Formula  Space group  System  Method  Remark  Result
low quartz (silica)  -  Pd dopant on a Si site  DD-RSH-CAM  -  emission width at 300 K (hole capture at charge -2) 0.88 eV
InGaZnO4 in a low-density amorphous state at 5.24 g/cm³  -  O atom (bonded to 1 In and 2 Ga; 2.74 Å from the defect) at an O vacancy holding two H (charge 0; as two H on metals; the missing O was bonded to 2 In and 1 Ga; nearest metals Ga at 1.8 Å, In at 2.3 Å, In at 2.4 Å, Ga at 3.2 Å and Ga at 3.4 Å)  HSE06 on r2SCAN geometries  such values missed their lab check; a learned potential made the glass  quadrupole coupling C_Q of ¹⁷O 5.00 MHz
Si(001)-(2×1)-Cl surface with the in-plane lattice strained −1.5% from its unstrained value  -  reaction SiH4(g) + Cl* → H* + SiH3Cl(g) (exchange with a surface group; the two bonds swap partners) at a surface Si atom, 2.29 nm² supercell  HSE06-D3(BJ)//r2SCAN+rVV10  not checked against measurements  adsorption energy before reaction (negative if bound) -0.18 eV; reaction energy (from the separated reactants to the separated products) 0.02 eV; reaction energy (from the separated reactants to the adsorbed products, before desorption) 0.11 eV
HfO2  Pca21  N on O's site, in its lowest form at each charge  DD-r2SCAN  not checked against measurements  relaxation volume (charge 0) 1.9 Å³
bond cleavage in Mo(NH3)Cl4* yielding Mo(NH2)Cl4* and H* on the Mo/N-terminated (001) facet of β-phase Mo2N  -  -  rev-vdW-DF2  -  N-H distance in the transition state (breaking bond) 1.34 Å; magnitude of the transition state's imaginary frequency (rigid slab) 1158 cm-1; net Bader charge on the adsorbate in the transition state -1.19 e; zero-point correction to the forward barrier -0.18 eV